Computed values

Q: What does DFT-r2SCAN give for SrSc2Ga4 (space group Immm)?
A: The plasma frequency is 2.94 eV, the rms Fermi velocity is 3.69 ×10⁵ m/s, the resistivity times mean free path is 22.4 ×10⁻¹⁶ Ω m², the lowest plasma frequency is 1.96 eV, the highest plasma frequency is 3.68 eV and the resistivity times mean free path along best axis is 14.5 ×10⁻¹⁶ Ω m².

Task: estimate the r²SCAN+rVV10 result for Bi2Ca2Rh (space group C2/m).
Answer: plasma frequency 2.82 eV, rms Fermi velocity 3.66 ×10⁵ m/s, resistivity times mean free path 25.6 ×10⁻¹⁶ Ω m², lowest plasma frequency 2.39 eV, highest plasma frequency 3.35 eV and resistivity times mean free path along best axis 20.9 ×10⁻¹⁶ Ω m²

Task: estimate the r²SCAN+rVV10 result for MnIrSb6 (space group C2/m).
Answer: plasma frequency 2.33 eV, rms Fermi velocity 4.10 ×10⁵ m/s, resistivity times mean free path 39.7 ×10⁻¹⁶ Ω m², lowest plasma frequency 2.12 eV, highest plasma frequency 2.52 eV and resistivity times mean free path along best axis 34.3 ×10⁻¹⁶ Ω m²

Q: What does DFT-r2SCAN give for BaGa4Ir (space group Pmma)?
A: The plasma frequency is 3.68 eV, the rms Fermi velocity is 5.79 ×10⁵ m/s, the resistivity times mean free path is 22.2 ×10⁻¹⁶ Ω m², the lowest plasma frequency is 2.93 eV, the highest plasma frequency is 4.30 eV and the resistivity times mean free path along best axis is 17.1 ×10⁻¹⁶ Ω m².

Task: estimate the r²SCAN+rVV10 result for Cr2Se6Tl3U (space group C2/m).
Answer: plasma frequency 1.18 eV, rms Fermi velocity 2.02 ×10⁵ m/s, resistivity times mean free path 78.9 ×10⁻¹⁶ Ω m², lowest plasma frequency 1.10 eV, highest plasma frequency 1.27 eV and resistivity times mean free path along best axis 71.0 ×10⁻¹⁶ Ω m²

Task: estimate the DFT-r2SCAN result for MoPt2 (space group I4/mmm).
Answer: plasma frequency 6.86 eV, rms Fermi velocity 6.47 ×10⁵ m/s, resistivity times mean free path 7.36 ×10⁻¹⁶ Ω m², lowest plasma frequency 4.78 eV, highest plasma frequency 7.69 eV and resistivity times mean free path along best axis 5.93 ×10⁻¹⁶ Ω m²

Task: estimate the r²SCAN+rVV10 result for ordered RuTe1.5Se0.5 (space group Pm).
Answer: plasma frequency 1.57 eV, rms Fermi velocity 2.88 ×10⁵ m/s, resistivity times mean free path 77.0 ×10⁻¹⁶ Ω m², lowest plasma frequency 1.43 eV, highest plasma frequency 1.82 eV and resistivity times mean free path along best axis 55.4 ×10⁻¹⁶ Ω m²

Q: What does DFT-r2SCAN give for CoCrNb (space group Imma)?
A: The plasma frequency is 3.38 eV, the rms Fermi velocity is 2.44 ×10⁵ m/s, the resistivity times mean free path is 11.3 ×10⁻¹⁶ Ω m², the lowest plasma frequency is 3.15 eV, the highest plasma frequency is 3.50 eV and the resistivity times mean free path along best axis is 10.6 ×10⁻¹⁶ Ω m².